| Compound | Space group | Case | Method | Remark | Result |
|---|---|---|---|---|---|
| Al₃AgSc₄ | Pmmm | neutral Al vacancy defect (v_Al) (site 1 of 2), relative to the pure elements, supercell of 32 atoms | MACE-MPA-0 (machine-learned potential) | - | E_f 1.58 eV |
| SrGe₂I₆ | - | ultrathin sheet | HSE12s | - | CBM depth below vacuum 3.51 eV |
| Bi₂Ba₂S₅ | C2/m | - | SOGGA | doubtful | reciprocal of the direction-averaged inverse hole effective mass 0.342 m_0 |
| Mg4AgIn5 | P4/mmm | neutral Mg-on-In antisite (site 1 of 3), 40-atom cell, from the pure elements | r²SCAN+D3(BJ)-ATM | doubtful: it includes the strain energy of another functional's geometry | E_f 0.23 eV |
| Y₈SiAs₄S₃ | R3̄m | - | WC | - | density of states N(E) averaged over approximately EF ± 0.4 eV 0.245 states/eV per atom |
| ordered Ta₀.₂₅Nb₀.₇₅Al₃ | P2/m | neutral Nb antisite on the Al site (Nb_Al) (site 6 of 6), relative to the pure elements, supercell of 32 atoms | LDA | doubtful: it includes the strain energy of another functional's geometry | E_f 1.24 eV |
| CrPdAs | Pnma | (010) surface, 7.5 Å film | r²SCAN+rVV10 | - | work function φ 4.69 eV |
| Ta2PdSe6 | C2/m | Nb substituting for Ta, 1 in 6 | HSE06+D3(BJ) | doubtful: it includes the strain energy of another functional's geometry | substitutional energy -0.07 eV |